tetragonal NNbTa2 in P4/nmm, No. 129, (001) face by r2SCAN meta-GGA -> work function 3.40 eV
tetragonal InPdSb in P42/mmc, No. 131, (101) face by r2SCAN meta-GGA -> work function 4.38 eV
Bi2O7Ru2 pyrochlore, (110) face by r2SCAN meta-GGA -> work function 4.58 eV
orthorhombic Si5V6 in Ibam, No. 72, (010) face by r2SCAN meta-GGA -> work function 4.45 eV
tetragonal Ga2MgTh2 in P4/mbm, No. 127, (100) face by r2SCAN meta-GGA -> work function 3.69 eV
Cu3O2 in R-3m, (11-20) surface by r2SCAN meta-GGA -> work function 5.57 eV
HfZrNiP in P21/m, (100) surface, no spin by r2SCAN meta-GGA -> work function 4.23 eV
rhombohedral Al3Co3Si in R-3m, No. 166, (01-12) face by r2SCAN meta-GGA -> work function 4.51 eV
rhombohedral AlRh3Y2 in R-3m, No. 166, (01-12) face by r²SCAN+rVV10 -> work function 3.72 eV
tetragonal IrNi4 in I4/m, No. 87, (101) face by r2SCAN meta-GGA -> work function 4.60 eV
Na2SnBi in Pbcm, (110) surface by r²SCAN+rVV10 -> work function 2.54 eV
rhombohedral Al3Er2Ga in R-3m, No. 166, (11-26) face by r2SCAN meta-GGA -> work function 3.74 eV
orthorhombic CPtZr3 in Cmcm, No. 63, (011) face by r²SCAN+rVV10 -> work function 3.75 eV
monoclinic C2Hf3O in C2/m, No. 12, (310) face by r²SCAN+rVV10 -> work function 2.62 eV
AlB2-type B2Y, (21-31) face by r²SCAN+rVV10 -> work function 3.00 eV
PtZnGe in F-43m, (110) surface by r2SCAN meta-GGA -> work function 4.62 eV
tetragonal Be3Ru in I4/mmm, No. 139, (101) face by r2SCAN meta-GGA -> work function 4.81 eV
monoclinic Au2CuPd8 in C2/m, No. 12, (100) face by r2SCAN meta-GGA -> work function 5.09 eV
orthorhombic Ir3Si5Y2 in Ibam, No. 72, (011) face by r2SCAN meta-GGA -> work function 4.23 eV
orthorhombic AgSbTe in Pnma, No. 62, (010) face by r2SCAN meta-GGA -> work function 4.98 eV
triclinic C3Cu2S3 in P-1, No. 2, (110) face by r2SCAN meta-GGA -> work function 5.33 eV
ThAl3 in P63/mmc, (0001) surface by DFT (PBEsol) -> work function 3.86 eV
orthorhombic IrNi2 in Immm, No. 71, (031) face by r²SCAN+rVV10 -> work function 5.23 eV
marcasite-type As2Ru, (101) face by r2SCAN meta-GGA -> work function 4.85 eV
orthorhombic Ge2KPt in Cmcm, No. 63, (110) face by r2SCAN meta-GGA -> work function 2.59 eV
tetragonal FeNi4S4 in I-42m, No. 121, (102) face by r2SCAN meta-GGA -> work function 5.16 eV
orthorhombic C4CoLu3 in Immm, No. 71, (114) face by r2SCAN meta-GGA -> work function 3.10 eV
LaSnBi in P4/nmm, (112) surface by r²SCAN+rVV10 -> work function 3.87 eV
B33 HfPt in Cmcm, (110) surface by r²SCAN+rVV10 -> work function 4.51 eV
Pd13Al2 in C2/m, (13-2) surface by DFT (PBEsol) -> work function 5.19 eV
Mn2CoGa in Imm2, (010) surface by r2SCAN meta-GGA -> work function 4.56 eV
orthorhombic InMgNi in Fddd, No. 70, (011) face, without spin polarization by r2SCAN meta-GGA -> work function 3.83 eV